DFT results

RbInSe [No. 63] by PET-MAD-S 1.6 (machine-learned potential) => Voigt–Reuss–Hill shear modulus 10.00 GPa, modulus of elasticity (Hill average) 26.52 GPa, Poisson's ratio (Voigt–Reuss–Hill average) 0.325, polycrystalline longitudinal sound velocity 2.902 km/s, polycrystalline transverse sound velocity 1.477 km/s, θD from elastic constants 152.6 K
Sn4RuP4 [No. 1] by PET-MAD-S 1.6 (machine-learned potential) => Voigt–Reuss–Hill shear modulus 51.67 GPa, modulus of elasticity (Hill average) 129.4 GPa, highest zone-center phonon frequency of the computed cell 380.0 cm⁻¹, Poisson's ratio (Voigt–Reuss–Hill average) 0.252, polycrystalline longitudinal sound velocity 5.175 km/s, polycrystalline transverse sound velocity 2.980 km/s
In5ScN6 [P31m] by GFN1-xTB (tight binding) => Voigt–Reuss–Hill shear modulus 27.15 GPa, modulus of elasticity (Hill average) 73.19 GPa, stiffness matrix element C11 133.1 GPa, stiffness matrix element C12 69.56 GPa, stiffness matrix element C13 48.33 GPa, stiffness matrix element C33 125.3 GPa
LiGaTe2 (lithium gallium telluride) [No. 115] by GGA-PBEsol => Voigt–Reuss–Hill shear modulus 12.23 GPa, modulus of elasticity (Hill average) 32.49 GPa, stiffness matrix element C11 66.66 GPa, stiffness matrix element C12 11.46 GPa, stiffness matrix element C13 22.18 GPa
TiTaNbC3 [P-3m1] by PET-OMat-S (machine-learned potential) => Voigt–Reuss–Hill shear modulus 177.3 GPa, modulus of elasticity (Hill average) 438.9 GPa, stiffness matrix element C11 512.0 GPa, stiffness matrix element C12 156.3 GPa, stiffness matrix element C13 174.4 GPa, stiffness matrix element C33 474.8 GPa
InGaAlAs3 [No. 156] by GGA-PBEsol => Voigt–Reuss–Hill shear modulus 35.08 GPa, modulus of elasticity (Hill average) 89.10 GPa, stiffness matrix element C11 116.1 GPa, stiffness matrix element C12 40.03 GPa, stiffness matrix element C13 34.82 GPa
Zr4CuSnC2 [P-6m2] by MACE-MPA-0 (machine-learned potential) (remark: doubtful: the cell is unstable against strain in DFT) => Voigt–Reuss–Hill shear modulus 43.05 GPa, modulus of elasticity (Hill average) 116.2 GPa, stiffness matrix element C11 244.9 GPa, stiffness matrix element C12 103.3 GPa, stiffness matrix element C13 73.27 GPa, stiffness matrix element C33 191.2 GPa
CaMoS4 [I41/a] by PET-OMAD-S (machine-learned potential) => Voigt–Reuss–Hill shear modulus 14.75 GPa, modulus of elasticity (Hill average) 39.61 GPa, stiffness matrix element C11 67.49 GPa, stiffness matrix element C12 32.80 GPa, stiffness matrix element C13 32.34 GPa, stiffness matrix element C33 51.79 GPa
Ag2HgSiTe4 [No. 31] by GGA-PBEsol => Voigt–Reuss–Hill shear modulus 15.05 GPa, modulus of elasticity (Hill average) 40.78 GPa, Poisson's ratio (Voigt–Reuss–Hill average) 0.355, polycrystalline longitudinal sound velocity 3.209 km/s, polycrystalline transverse sound velocity 1.522 km/s, θD from elastic constants 163.2 K
In3Al3As2Sb4 [No. 156] by GGA-PBEsol => Voigt–Reuss–Hill shear modulus 25.36 GPa, modulus of elasticity (Hill average) 65.33 GPa, stiffness matrix element C11 88.35 GPa, stiffness matrix element C12 34.61 GPa, stiffness matrix element C13 29.29 GPa, stiffness matrix element C33 99.34 GPa
ScAlO3 (scandium aluminate) [No. 155] by GGA-PBEsol => Voigt–Reuss–Hill shear modulus 105.7 GPa, modulus of elasticity (Hill average) 271.8 GPa, stiffness matrix element C11 376.5 GPa, stiffness matrix element C12 161.8 GPa, stiffness matrix element C13 128.3 GPa; vs experimental value: ScAlO3 (perovskite, Pnma): shear modulus 140 GPa (isotropic aggregate)
MgCu4Zn2Ga [No. 123] by MACE-MPA-0 (machine-learned potential) => Voigt–Reuss–Hill shear modulus 25.94 GPa, modulus of elasticity (Hill average) 71.32 GPa, stiffness matrix element C11 163.6 GPa, stiffness matrix element C12 30.13 GPa, stiffness matrix element C13 93.29 GPa, stiffness matrix element C33 95.56 GPa
AuGeP2 [No. 122] by MACE-MPA-0 (machine-learned potential) => Voigt–Reuss–Hill shear modulus 18.34 GPa, modulus of elasticity (Hill average) 49.67 GPa, stiffness matrix element C11 69.98 GPa, stiffness matrix element C12 55.89 GPa, stiffness matrix element C13 48.17 GPa, stiffness matrix element C33 67.56 GPa
CsPbSbBr6 [No. 149] by GGA-PBEsol => Voigt–Reuss–Hill shear modulus 2.75 GPa, modulus of elasticity (Hill average) 7.53 GPa, stiffness matrix element C11 17.81 GPa, stiffness matrix element C12 12.88 GPa, stiffness matrix element C13 7.79 GPa
W2Ru5Ag [Amm2] by PET-OMAD-S (machine-learned potential) => Voigt–Reuss–Hill shear modulus 129.1 GPa, modulus of elasticity (Hill average) 337.1 GPa, Poisson's ratio (Voigt–Reuss–Hill average) 0.305, polycrystalline longitudinal sound velocity 5.657 km/s, polycrystalline transverse sound velocity 2.995 km/s, θD from elastic constants 412.1 K
Cd2ZnS2Te [No. 44] by GGA-PBEsol => Voigt–Reuss–Hill shear modulus 19.43 GPa, modulus of elasticity (Hill average) 52.37 GPa, Poisson's ratio (Voigt–Reuss–Hill average) 0.347, polycrystalline longitudinal sound velocity 3.996 km/s, polycrystalline transverse sound velocity 1.933 km/s